Zr₃RhPd₂ (space group Cmmm, #65) was studied in r²SCAN, where its electric field gradient V_zz at Rh equals 2.19 ×10²¹ V/m², its Rh quadrupolar asymmetry parameter η_Q equals 0.32, its electric field gradient V_zz at Pd equals 2.47 ×10²¹ V/m², its Pd quadrupolar asymmetry parameter η_Q equals 0.93, its magnitude of C_Q(Pd) equals 39.4 MHz and its highest ν_NQR(Pd) equals 10.5 MHz.

Y₂Pd₃Ga₄Al (space group P4̄m2, #115) was studied in r²SCAN, where its electric field gradient V_zz at Y equals 4.81 ×10²¹ V/m², its Y quadrupolar asymmetry parameter η_Q equals 0.03, its electric field gradient V_zz at Al equals -0.75 ×10²¹ V/m², its Al quadrupolar asymmetry parameter η_Q equals 0.00, its magnitude of C_Q(Al) equals 2.66 MHz and its highest ν_NQR(Al) equals 0.797 MHz.

Within r²SCAN, BaAgSi (space group P2₁3, #198) is found to have an electric field gradient V_zz at Ba of -2.11 ×10²¹ V/m², a Ba quadrupolar asymmetry parameter η_Q of 0.00, a magnitude of C_Q(Ba) of 12.0 MHz, a highest ν_NQR(Ba) of 6.02 MHz, an electric field gradient V_zz at Ag of 15.2 ×10²¹ V/m² and an Ag quadrupolar asymmetry parameter η_Q of 0.00.

K₄PaU₃O₁₂ (space group Im3̄m, #229) was studied in r2SCAN+U, where its electric field gradient V_zz at K equals 0.24 ×10²¹ V/m², its K quadrupolar asymmetry parameter η_Q equals 0.00, its magnitude of C_Q(K) equals 0.352 MHz, its highest ν_NQR(K) equals 0.176 MHz and its electric field gradient V_zz at Pa equals 0.00 ×10²¹ V/m².

Ba₂WS₅ (space group I4mm, #107) was studied in r2SCAN+rVV10, where its electric field gradient V_zz at Ba equals 1.96 ×10²¹ V/m², its Ba quadrupolar asymmetry parameter η_Q equals 0.68, its magnitude of C_Q(Ba) equals 11.2 MHz, its highest ν_NQR(Ba) equals 5.99 MHz, its electric field gradient V_zz at W equals 24.3 ×10²¹ V/m² and its W quadrupolar asymmetry parameter η_Q equals 0.00.

Rb₂PtSb₂ (space group Cmcm, #63) was studied in r2SCAN+rVV10, where its electric field gradient V_zz at Sb equals 22.6 ×10²¹ V/m², its Sb quadrupolar asymmetry parameter η_Q equals 0.21, its magnitude of C_Q(Sb) equals 297 MHz and its highest ν_NQR(Sb) equals 88.2 MHz.

Within r2SCAN+rVV10, C₁₅H₁₅BrO₃ (space group P2₁, #4) is found to have an electric field gradient V_zz at Br of 74.8 ×10²¹ V/m², a Br quadrupolar asymmetry parameter η_Q of 0.12, a magnitude of C_Q(Br) of 558 MHz and a highest ν_NQR(Br) of 280 MHz.

SmAgPb (space group P6₃mc, #186) was studied in r²SCAN, where its electric field gradient V_zz at Ag equals 1.69 ×10²¹ V/m², its Ag quadrupolar asymmetry parameter η_Q equals 0.00, its electric field gradient V_zz at Pb equals 13.3 ×10²¹ V/m² and its Pb quadrupolar asymmetry parameter η_Q equals 0.00.

Within r²SCAN, silver telluride (Ag₂Te) (space group P2₁2₁2₁, #19) is found to have an electric field gradient V_zz at Te of 12.2 ×10²¹ V/m² and a Te quadrupolar asymmetry parameter η_Q of 0.27.

As₂Se₂S (space group C2/m, #12) was studied in r2SCAN+rVV10, where its electric field gradient V_zz at S equals 6.07 ×10²¹ V/m², its S quadrupolar asymmetry parameter η_Q equals 0.25, its magnitude of C_Q(S) equals 10.2 MHz and its highest ν_NQR(S) equals 5.15 MHz.

Within r²SCAN, Ra₂MgRuO₆ (space group Fm3̄m, #225) is found to have an electric field gradient V_zz at Ra of -6.72 ×10²¹ V/m², a Ra quadrupolar asymmetry parameter η_Q of 0.00, an electric field gradient V_zz at Mg of -0.04 ×10²¹ V/m², a Mg quadrupolar asymmetry parameter η_Q of 0.00, a magnitude of C_Q(Mg) of 0.196 MHz and a highest ν_NQR(Mg) of 0.059 MHz.

Sc2SiSe (space group R-3m) was studied in r²SCAN, where its electric field gradient V_zz at Se equals -0.37 ×10²¹ V/m² and its Se quadrupolar asymmetry parameter η_Q equals 0.00.